We ran PBEsol on SnWO5 (Pmc21) and found that its calculated direct gap Eg,dir is 2.492 eV.